| Crystal | Case | Method | Remark | Isotropic hf interaction constant a of ⁶⁹Ga [MHz] | Ga-69 dipolar hyperfine constant A_dip (A∥ = A_iso + 2A_dip) [MHz] |
|---|---|---|---|---|---|
| wurtzite gallium(III) nitride | Sc–Mn complex (Sc_Ga–Mn_Ga), charge 0, spin 2, about Cs symmetry, nucleus: Ga with 4 N at 1.92 to 1.95 Å, 3.22 Å from the atom with the most spin, mean of 2 alike | PBEsol on HSE06 geometries | the isotropic part lacks core polarization | 20.4 | 1.13 |
| monoclinic gallium(III) oxide | Zn–N complex (Zn_Ga–N_O), charge +2, spin 1, on the Ga site with 4 O at a mean 1.84 Å and the O site with 3 Ga at a mean 1.91 Å, about C1 symmetry, nucleus: Ga with 4 O at 1.78 to 2.05 Å, 2.77 Å from the atom with the most spin | DD-PBE0 on HSE06 geometries | the ground state is unsure; the isotropic part lacks core polarization | 33.2 | 5.56 |